DFT results

ordered InBr0.25Cl0.75, two-dimensional crystal by PBE (remark: doubtful: the cell and its end members may not have kept one structure) -> E_mix (reference: InCl and InBr sheets of the same type) 5.096 meV per atom